Computed values

| Crystal | Space group | Case | Theory | Remark | Result |
|---|---|---|---|---|---|
| diffusion of the pair of substitutional Cu and a vacancy on Ni sites along the Σ5 (210)[001] symmetric tilt grain boundary in CsCl-type NiAl | - | - | RPBE | not checked against measurements; a lower path may exist | barrier height for diffusive migration along [001] 1.67 eV; barrier height for diffusive migration along [12̄0] 1.96 eV; lowest activation energy for migration along the boundary minus that in the bulk -0.74 eV; migration barrier in the easiest direction minus the bulk's, plus the segregation energy -1.07 eV |
| gaseous C2F5I | - | name: pentafluoroiodoethane | binary-encounter-Bethe (BEB) theory on G0W0 levels//ωB97X-D3(BJ) | not checked against measurements | total electron-impact ionization cross section Q_ion(12 eV) 0.381 Å²; total electron-impact ionization cross section Q_ion(15 eV) 1.39 Å²; total electron-impact ionization cross section Q_ion(20 eV) 3.41 Å²; total electron-impact ionization cross section Q_ion(30 eV) 7.35 Å²; total electron-impact ionization cross section Q_ion(50 eV) 11.3 Å²; total electron-impact ionization cross section Q_ion(70 eV) 12.7 Å² |
| amorphous In-Ga oxide (In:Ga = 1:2) | - | In atom (with a share of the trapped electrons; neighbours O at 2.19, 2.19, 2.27, 2.36 and 2.40 Å; nearest metal Ga at 2.74 Å; 2.23 Å from the defect) at an O vacancy holding one H (charge -1; as H on metal; the missing O was bonded to 1 In and 2 Ga; nearest metals Ga at 1.7 Å, Ga at 1.9 Å, In at 2.2 Å, In at 3.2 Å and Ga at 3.5 Å) | r2SCAN meta-GGA | such values missed their lab check, which had only other elements; a learned potential made the glass; the structure isn't a minimum in HSE06; metals trap two of the electrons, and in HSE06 such forms are almost never as stable as charge +1 | QCC C_Q for In-115 -125 MHz; asymmetry parameter of the nuclear quadrupole interaction 0.59 |
| amorphous In-Ga mixed oxide with a molar In-to-Ga ratio of 1:1 | - | O atom (bonded to 3 Ga; 2.68 Å from the defect) at an O vacancy (charge 0; the missing O was bonded to 1 In and 2 Ga; nearest metals Ga at 1.4 Å, In at 1.9 Å, Ga at 2.2 Å, In at 3.6 Å and Ga at 3.7 Å) | r2SCAN meta-GGA | such values missed their lab check; a learned potential made the glass; the sign means little, as η is near 1 | ¹⁷O NMR quadrupolar coupling parameter C_Q -5.09 MHz; asymmetry parameter of the nuclear quadrupole interaction 0.95 |
| bare Co(0001) | - | band of the C-H stretch of CH bonded to two C and Co (2 modes per cell) at the reacting site after the step aniline → NHPh* + H* (aniline dissociates at a bond to H), 0.8 nm² cell | DFT (PBEsol) | not checked against measurements; the product may have lower forms | integrated IR absorption intensity per cell, polarised along the surface normal 0.5 km/mol |
| Mo₃Si | Pm3̄n, No. 223 | V_Mo–Br complex, Br adjacent to 6 Mo and 3 Si | r2SCAN meta-GGA | - | shortest Br-Mo interatomic distance 2.46 Å; shortest Br-Si interatomic distance 2.56 Å; Br offset from the closest perfect-lattice Mo position (a vacancy) 0.60 Å |
| Ga₇AlAs₈ | F4̄3m, No. 216 | Ni_Ga center, chemically ordered alloy, 4a site, 4 As neighbors, mean bond length 2.46 Å | HSE06 hybrid DFT | spin-orbit coupling matters here, and is left out; less sure for a partly filled d or f shell; this method missed its lab check | acceptor ionization energy (1-/0) 0.27 eV; E_CBM - E(1-/0) 1.21 eV |
| (101) surface of α-cristobalite SiO₂ with a single-silanol density of 4.9 nm⁻² | - | etch step (*NH)Si(CH3)3 + HF(g) + H2O(g) → *NH2 + H2O(g) + SiF(CH3)3(g) (HF breaking the last Si-N back bond, with H2O as the proton's relay), 1.63 nm² surface cell | r²SCAN+rVV10 | this method missed its lab check on barriers | forward barrier from the adsorbed state 0.81 eV; TS energy relative to isolated reactants -0.83 eV; reverse barrier from the adsorbed products 0.92 eV |
| GaN | - | As_N–Nᵢ complex, net magnetization 1 μB (q = 0), 0 μB (q = -1) | HSE06 hybrid DFT | the pair isn't bound at some charges | configuration coordinate displacement ΔQ for the 0/-1 transition 2.36 amu^½ Å; maximum atomic displacement between charge states 0 and -1 0.20 Å |
| amorphous In-Ga mixed oxide with a molar In-to-Ga ratio of 3:1 | - | O atom (bonded to 4 In; 2.42 Å from the defect) at an O vacancy (charge +2; the missing O was bonded to 4 In; nearest metals In at 2.2 Å, In at 2.4 Å, In at 2.7 Å, In at 2.7 Å and In at 3.3 Å) | LAK on r²SCAN geometries | such values missed their lab check; a learned potential made the glass; includes a lasting rearrangement of the glass | ¹⁷O NMR quadrupolar coupling parameter C_Q -1.80 MHz |
| Si | - | B_Si–Siᵢ complex, net magnetization 0 μB (q = +1), 1 μB (q = 0) | r2SCAN meta-GGA | one charge is never the lowest (negative U) | configuration coordinate displacement ΔQ for the +1/0 transition 4.78 amu^½ Å; maximum atomic displacement between charge states +1 and 0 0.58 Å |
| bound product complex of Co(acac)2 reacting with SiH₂Cl₂ in the gas phase to Co(acac)Cl and SiH₂ClOC(CH₃)(CHC(CH₃)(O)) | - | quartet; acac: acetylacetonate | r²SCAN-D4//ωB97X-D3(BJ) | not checked against measurements | relative enthalpy at 298 K (vs. separated reactants) -45.0 kJ mol⁻¹ |
| β-ZrF₄ (1̄11) surface | - | ligand transfer F* + SiCl2(CH3)2 → Cl* + SiFCl(CH3)2, which hands Cl to a top Zr atom (originally bonded to 6 F), 1.80 nm² surface cell | r²SCAN+rVV10 | - | chlorine-zirconium distance in the transition-state geometry, for the bond that forms 2.50 Å; silicon-fluorine distance in the transition-state geometry, for the bond that forms 1.83 Å; Si-Cl separation at the saddle point (bond broken in the reaction) 2.55 Å; F-Zr separation at the saddle point (bond broken in the reaction) 2.12 Å; lower bound on the magnitude of the transition-state imaginary frequency 114 1/cm |
| amorphous Al2O3 | - | one triplet O2 molecule | PBE0-D3(BJ) on r²SCAN+rVV10 geometries | not checked against measurements; a learned potential made the glass; the search can miss sites where the gas takes an electron or reacts; for the intact gas, which may also react with the glass; in some cells the gas reacts beyond the saddle, or the gas is partly an ion, which semilocal DFT favours, or some of the gas's spin passes to the glass, or a lower path may be missing, or what the saddle joins is unconfirmed, or the barrier is only a lower bound for its path, or the top is approximate, as no saddle converged, or the gas only turns or shifts at the saddle | energy barrier for permeation from the gas phase to the highest saddle point on the most favourable path through the glass, median across 5 simulation cells 4.94 eV; median percolation barrier for diffusion through 5 glass cells, each measured from its deepest site 4.25 eV |
| HfO₂(1̄11) (monoclinic, hydroxylated, terminal OH 2.3/nm², bridging OH 2.3/nm²) | - | band of the antisymmetric C-H stretch of CH2 bonded to two C (one mode per cell) at the reacting site after the step O-H* + Ru(EtCp)(dmpd) → O-Ru(EtCp)* + Hdmpd (dmpd = 2,4-dimethylpentadienyl), cell area 1.3 nm² | r²SCAN+rVV10 | not checked against measurements; the product may have lower forms | integrated IR absorption intensity per cell, polarised along the surface normal 0.9 km/mol |
| CH₃CH(CH₃)OH* → CH₃CH(CH₂)OH* + H* on Ir(111) precovered with 2.9 CH₂CHCH₂/nm² | - | surface cell area 1.03 nm² | rev-vdW-DF2 | this method missed its lab check on clean surfaces' barriers; the layer rearranges into a higher form than its reference, and a lower one may exist | energy barrier for the surface reaction from the adsorbed initial state 0.86 eV; TS energy shift, covered minus clean surface, gas-referenced 0.47 eV |
| reaction (Cp)* → CHCHCHCHCH* on Co/Si-terminated CoSi2(110) | - | - | rev-vdW-DF2 | not checked against measurements | reaction energy at infinite separation of the adsorbed species 0.03 eV |
| W self-diffusion along the coincidence interface of W(001) with TiN(001) | - | coincidence-site match of 8:9 surface cells, θ = 45°, TiN strain -0.2%, -0.2% | r2SCAN meta-GGA | this method missed its lab check; an idealized interface | diffusion activation energy along [010], including any defect formation 3.35 eV; diffusion activation energy along [1̄00], including any defect formation 3.35 eV |
| F/Rh(100) with 7.0 F atoms nm⁻² adsorbed on the originally clean surface | - | reaction HF(g) → F(surface) + 1/2 H2(g), 1.15 nm² surface cell | r²SCAN+rVV10 | this method missed its lab check; its electronic state is in doubt | mean ΔE_rxn from zero up to this coverage -0.29 eV |
| shorted MIM capacitor with a wurtzite Al₀.₆₇Sc₀.₃₃N(0001) dielectric and Pt(111) electrodes | - | 8 cation planes thick, ordered alloy with zigzag chains of the rarer cation, fcc Pt strained to fit the film, abrupt single-domain model, polarized from bottom to top, with one added N atom in the bottom electrode, one per 55 Å², neutral cell | r²SCAN+rVV10 | not checked against measurements | shortest relaxed distance from the inserted N to a Pt 1.94 Å |
| α-MoO₃(010) following HF adsorption on the bare surface to θ = 10.8 nm⁻² | - | reaction HF(g) → HF(surface, split or whole), 1.29 nm² surface cell | rev-vdW-DF2//r²SCAN+rVV10 | not checked against measurements; a rebuilt layer, which a real surface needn't reach; the slab may be too thin | mean ΔE_rxn from zero up to this coverage -0.49 eV; interval-averaged reaction energy (coverage from 7.0/nm² to the current coverage) -0.47 eV |
| O-deficient orthorhombic Pca2_1 ZrO₂ with uncompensated vacancies on 1.56% of the O sites | - | (111)-oriented film under +2% in-plane biaxial strain, Zr₃₂O₆₃ cell, homogeneous polarization reversal in which the polar layers become spacers and the spacers become polar | r2SCAN meta-GGA | the same calculation in r2SCAN+rVV10 missed its lab check; real films switch at far lower fields | intrinsic coercive field for forward switching, from the steepest slope of the energy path 7.1 MV/cm; intrinsic switching field from the maximum slope of the energy path, backward 5.5 MV/cm |
| amorphous In-Zn mixed oxide with a molar In-to-Zn ratio of 5:1 | - | O atom (bonded to 3 In; 2.35 Å from the defect) at interstitial H (charge +1; as a hydroxyl; nearest metals Zn at 2.3 Å, In at 2.4 Å, In at 2.4 Å, In at 2.6 Å and In at 3.7 Å) | LAK on r²SCAN geometries | such values missed their lab check; a learned potential made the glass | ¹⁷O NMR quadrupolar coupling parameter C_Q 4.12 MHz |
| bare (101̄0) face of AlN | - | N atom (bonded to 2 H and N, and to Al of the surface; donating an H bond to N; one of 2 alike) of intact adsorbed N2H4, surface coverage 1.08 nm⁻² | HSE06 ΔSCF on r²SCAN+rVV10 geometries | its lab check passed, but had no case like this | BE(N 1s) relative to E_vac of the surface prior to adsorption (single-line experimental calibration) 406.64 eV; nitrogen 1s core-electron binding energy shift (ΔCEBE) from the same level in the substrate 5.51 eV |